TbYO2(OH)2 [Pm] | r2SCAN shifted to the HSE06 gap | refractive index at long wavelengths: 1.83 | electronic permittivity: 3.36 | refractive index at 589 nm: 1.86 | birefringence at long wavelengths: 0.050 | birefringence at 589 nm: 0.052 | Abbe number: 50
ScWMo4 [C2/m] | DFT-r2SCAN | states at Fermi level with spin-orbit coupling: 0.63 per eV per atom
PdAu3Al2 [C2/m] | DFT-r2SCAN | mean interband ε2 from 800 to 2500 nm: 45
Mn2CrO4 [P-1] | r2SCAN+U | electron density of states mass: 2.2 m_e | effective density of conduction states at 300 K: 8.4e+19 per cm³ | distance to the next conduction band of its spin: 0.13 eV | distance to the conduction bottom of the other spin: 0.03 eV | hole mass: 3.0 m_e | hole density of states mass: 3.8 m_e
TlBO2 [P41] | DFT-r2SCAN | energy above hull: 0.0 meV/atom | cohesive energy: 5.46 eV/atom | density: 6.35 g/cm³ | formation energy with spin-orbit coupling: -1.929 eV/atom
LiBaAlBi2 [I-4m2] | r2SCAN+rVV10 | electron density of states mass: 0.74 m_e | effective density of conduction states at 300 K: 1.6e+19 per cm³ | distance to the next conduction band: 0.02 eV | hole mass: 0.14 m_e | hole density of states mass: 0.54 m_e | effective density of valence states at 300 K: 9.9e+18 per cm³
Ru3Rh3Pt [P63/m] | DFT-r2SCAN | volume: 14 Å³ per atom
Cs2CeAg2Se4 [C2/m] | r2SCAN+rVV10 | calculated band gap: 0.4 eV
C18H14FNO3S [P-1] | r2SCAN+rVV10 | electron mass (at 30° from the normal to the bc plane): 4.8 m_e | electron mass (at 14° from c): 9.5 m_e | electron mass (at 11° from the normal to the ac plane): 20 m_e
Hg2Ni2OF6 [Fd-3m] | r2SCAN+U | Neel temperature: 2.6 K | mean field temperature: 28 K | Curie Weiss temperature: -84 K | magnon bandwidth: 14 meV
C11H8Cl4N3ORe [P-1] | DFT-HSE06 | calculated least direct gap: 2.03 eV | calculated band gap with spin-orbit coupling: 1.96 eV | calculated least direct gap with spin-orbit coupling: 2.02 eV
Sc4RhZn3 [Pmmm] | DFT-r2SCAN | reflectance (450 nm): 43 % | reflectance (550 nm): 45 % | reflectance (633 nm): 50 % | reflectance (650 nm): 51 %
ZrP2S6 [Fdd2] | DFT-HSE06 | calculated band gap: 3.0 eV
Co8O2(AsO6)(AsO4)2 [C2/m] | r2SCAN+U | nearest neighbours (As–O): 1.69 Å | nearest neighbours (Co–O): 2.04 Å
Ba4ScNb3O12 [Im-3m] | DFT-r2SCAN | plasma frequency: 3.05 eV | rms Fermi velocity: 4.31 ×10⁵ m/s | resistivity times mean free path: 23.0 ×10⁻¹⁶ Ω m² | spin polarisation of current: 15 %
CaTiPd6 [P4/mmm] | DFT-r2SCAN | interband ε2 (0.5 eV): 29 | interband ε2 (0.75 eV): 16 | interband ε2 (1 eV): 16 | interband ε2 (1.25 eV): 21 | interband ε2 (1.5 eV): 38 | interband ε2 (2 eV): 29
Tl4CdV5O15Cl [P4] | r2SCAN shifted to the HSE06 gap | refractive index at long wavelengths: 2.08 | electronic permittivity: 4.32 | refractive index at 589 nm: 2.16 | birefringence at long wavelengths: 0.043 | birefringence at 589 nm: 0.029 | Abbe number: 16
SnVSbO6 [P42nm] | r2SCAN+U | sizes of spin moments (with spin-orbit coupling, V): 1.53 μB
Ca8PtAg2 [Cm] | DFT-r2SCAN | states at Fermi level with spin-orbit coupling: 0.69 per eV per atom
MgHfRhIn [P4mm] | DFT-r2SCAN | hydrostatic bulk modulus: 81.2 GPa
BaSeO3 [P21/m] | DFT-r2SCAN | bulk over shear modulus: 1.90 | longitudinal sound speed: 4.13 km/s | transverse sound speed: 2.30 km/s | mean sound speed: 2.56 km/s | Debye temperature: 294 K | minimum lattice thermal conductivity: 0.72 W/(m K)
VRuRhPt [Pmmm] | DFT-r2SCAN | bulk modulus: 292 GPa
Y3IrSe2 [Fddd] | DFT-r2SCAN | calculated band gap: 0.0 eV
YPdCu [P-6m2] | DFT-r2SCAN | colour CIELAB (L*): 76 | colour CIELAB (a*): -4 | colour CIELAB (b*): -2 | colour CIELAB (C*): 5